DFT results

Crystal & Symmetry & System & Method & Remark & Result \\
\hline
famatinite Cu₃SbS₄ & I4̄2m, tetragonal & Ta-for-Cu substitution (site 1 of 2), 1/12 substitution & GGA-PBEsol & - & substitution energy -0.5 eV \\
La₈IrRuZn₆ & Cmmm, orthorhombic & - & BLYP & - & density of states within about 0.4 eV of the Fermi level 0.786 states/eV per atom \\
Rb2KTa2NbO9 & P3m1 & - & r²SCAN & - & elastic constant C44 28.72 GPa; highest zone-centre vibration of the computed cell 871.7 cm⁻¹; energy of mixing from Rb2KNb3O9 and Rb2KTa3O9 in the P3m1 structure 2.595 meV/atom; Poisson's ratio (Hill average) 0.383; longitudinal speed of sound in a polycrystal 5.036 km/s; transverse speed of sound in a polycrystal 2.190 km/s \\
USbAsO6 & Cm & - & rVV10 & - & volume 15 Å³ per atom \\
Sc₂Ga₃AlN₆ & C2/m, monoclinic & (100) surface plane, 4.5 Å thick layer & mBEEF & - & ionization energy 3.3 eV \\
YbPdZn & Pnma & - & HSE & - & density of states within about 0.4 eV of the Fermi level 0.336 states/eV per atom \\
CaSn2Te3 & Immm & (001) surface, 13.4 Å film & HSE03 & - & ionization energy 4.9 eV \\
fischesserite Ag₃AuSe₂ & - & Pb-for-Au substitution, 1/4 substitution & r²SCAN & - & substitution energy 1.0 eV \\
Sn₃Se₄ & C2/m, monoclinic & - & GGA-PBEsol & - & formation energy -0.4 eV per atom \\
TiTaZnC & - & (112̄0)-oriented slab, about 9 Å thick, orientation given in the ordered crystal's axes, with zirconium in place of the outermost titanium & HSE & - & density of states within about 0.2 eV of the Fermi level 0.378 states/eV per atom \\
Bi₃O₄Br & P4/mmm, tetragonal & Ge-for-Bi substitution (8-fold site), 1/12 substitution & vdW-DF & - & net spin moment of the cell 1 μB; largest spin moment on one atom 0.474 μB \\
Y₆CoCu₅ & Immm, orthorhombic & (001) surface plane, 7.2 Å thick layer & r²SCAN & - & mean distance to the nearest neighbour 2.859 Å; distance between the film's outermost nuclei 4.756 Å; shortest distance between two atoms 2.793 Å \\
SrIrCoSi₂ & I4̄m2, tetragonal & - & OFR2 & - & density of states within about 0.2 eV of the Fermi level 0.322 states/eV per atom \\
LaYRuPd & F4̄3m, cubic & - & PBEsol+DMFT & - & calculated band gap 0.0 eV \\
WMo₂Al & P4₂/mmc, tetragonal & - & PBEsol+DMFT & - & largest lasting moment of a d shell in the paramagnet 0.032 μB; largest instantaneous moment of a d shell 1.749 μB \\
PuPt & Cmcm, orthorhombic & (001) surface plane, 8.5 Å thick layer & LDA & doubtful: it includes the strain energy of another functional's geometry & surface energy 1.6 J/m² \\